Calculated properties

H⁻ formation from gaseous AlH(SiH3) by electron-induced ion-pair dissociation, leaving Al(SiH3)⁺; r2SCAN-D4//ωB97X-D3(BJ) (remark: not checked against measurements); thermochemical threshold at 0 K: 8.97 eV
SiMe4 adsorbed on Si(100)-(2×1), with one OH and one H on each dimer, and every OH on the same side of the row, coverage 0.85 per nm², intact; RPBE-D3//r2SCAN+rVV10 (remark: not checked against measurements); energy of adsorption, negative when adsorption is favorable: -0.40 eV
Ti2AlC [P63/mmc], B trapped at a vacancy of Al, B next to 4 Al and 4 Ti; r2SCAN meta-GGA; net Bader charge of boron: -1.70 e; B Bader volume: 21.6 Å³
gaseous SnH3(nPr); PBE0-D3(BJ); molecular dipole moment: 0.97 D; orbital energy of the HOMO: -7.81 eV; computed ε_LUMO − ε_HOMO: 7.56 eV; zero-point vibrational energy (ZPVE): 297.6 kJ mol⁻¹; standard molar entropy at 298 K: 354 J/(mol K); harmonic frequency of the strongest IR band: 1924 cm^-1
C2H4 adsorbed on Ru(10-15); r2SCAN+rVV10//rev-vdW-DF2 (remark: the same calculation in rev-vdW-DF2 missed its lab check on binding energies); adsorption free energy in the harmonic approximation at 200 °C and 10 Pa: -0.85 eV; adsorption free energy in the harmonic approximation at 300 °C and 10 Pa: -0.60 eV; adsorption free energy in the harmonic approximation at 400 °C and 10 Pa: -0.36 eV
Al adatom on Cu(100); r2SCAN+rVV10; shortest interatomic distance to Cu at the equilibrium adsorption site (lowest in energy): 2.42 Å; perpendicular height over the clean surface's highest atom, in the most favorable site: 1.63 Å; Bader charge in the ground-state adsorption site: 0.97 e; absolute value of the Hirshfeld-projected spin moment on the adatom, most stable site: 0.00 μB
near-interfacial (V_O + 2 H) defect in the a-Al2O3/bixbyite In2O3(001) heterostructure, depth in a-Al2O3 = 1.9 Å, relative to interface 1; HISS (remark: one site in one model; includes a wider rearrangement of the stack; a lower structure may be missing; the passivant doesn't stay bonded at the defect; not checked against measurements); defect passivation energy for atom exchange with H2 molecules at a mid-gap Fermi level in bixbyite-type In2O3 (negative when exothermic): -3.00 eV
B-doped 4H-SiC (P6₃mc, 1.0×10²¹ cm⁻³, 2.08% of C sites substituted), neutral dopants periodically arranged on quasi-cubic sites (4 Si neighbors, symmetry 3m), undoped lattice constants from r2SCAN, SOC omitted; HSE06 on r2SCAN geometries (remark: not checked against measurements); computed undoped host band gap: 3.136 eV
wurtzite gallium(III) nitride [#186], Ge–H complex (Ge_Ga–H_i), net magnetization 1 μB (q = +1), 0 μB (q = 0), metastable geometry for q = 0; HSE06 hybrid DFT (remark: one charge is never the lowest (negative U); the pair isn't bound at some charges; such energies were too low in their lab check); vertical electron photoionization energy of the defect in charge state 0: 1.59 eV; vertical emission energy for radiative hole capture at charge state 0: 1.62 eV
NbIr3 [Pm-3m], r2SCAN structure; DFT (PBEsol); vF (Fermi-surface average): 7.50 ×10⁵ m/s
monoclinic zirconium dioxide, vacancy–vacancy complex (VO–VO), charge +1, spin 1/2, on the O site with 4 Zr at a mean 2.21 Å and the O site with 3 Zr at a mean 2.09 Å, about C1 symmetry, nucleus: Zr with 7 O at 2.05 to 2.28 Å, 6.3 Å from the atom with the most spin; r2SCAN on HSE06 geometries; Voronoi atomic spin population ρ: 0.004 electrons
fluorinated (111) surface of cubic bixbyite In2O3, 3.4 F atoms/nm², top In atom (originally bonded to 3 O and 3 F) carrying 2 I (the surface has 2 F fewer), 1.78 nm² surface cell; r2SCAN+rVV10 (remark: a state may be metastable); net Bader charge on the In atom: 1.81 e; total ligand charge from Bader analysis: -0.85 e; displacement of the In atom away from the surface: 0.08 Å; smallest bond length linking the indium atom to the surface: 2.10 Å; number of remaining In–surface bonds: 4
hexagonal aluminum nitride (AlN) [#186], P_N at the (0001) I2 stacking fault, q = 0; PBEsol on r2SCAN geometries (remark: not checked against measurements); segregation energy at the site closest to the fault plane (negative = bound): -0.259 eV
cubic niobium metal (Nb) [#229], free-standing [111] nanowire (d = 1.24 nm), 19 atoms per unit cell; r2SCAN meta-GGA (remark: magnetic here, unlike the bulk, perhaps spuriously; functionals differ widely on its moments); maximum atomic magnetic moment: 0.32 μB; algebraically smallest magnetic moment on any atom (largest moment defined as positive): -0.13 μB; sum of local magnetic moments per 19-atom cell: 1.73 μB
Rh substituting for Al at the Σ5 (310)[001] symmetric tilt grain boundary in RhAl with the CsCl structure, antisite atoms at a planar density of 1 per 0.84 nm²; r2SCAN meta-GGA (remark: not checked against measurements); Rice-Wang change in cleavage energy per antisite atom, negative when the antisite atom embrittles, with the atom at its minimum-energy site on either fracture surface: 0.02 eV; work-of-separation change per unit area with the antisite atom at its lowest-energy site on either fracture surface: 0.00 J/m^2; ΔE_seg (free surface) for an antisite atom moving from a bulk RhAl substitutional site to its lowest-energy site on either fracture surface, negative if bound: -1.01 eV
oxygen vacancy near the a-HfO2/a-InGaZnO4 interface, mixed Ga/In/Zn coordination (1/2/1), 2.4 Å inside a-InGaZnO4 from interface 1; HSE06 hybrid DFT (remark: one site in one model; one charge is only metastable; the glass itself may hold the carrier; includes a wider rearrangement of the stack; not converged with the cell's size; a lower structure may be missing; this method missed its lab check; includes rebonding); ΔQ = (Σ mi ΔR_i²)^½ between charge states +2 and 0: 19.7 amu^½ Å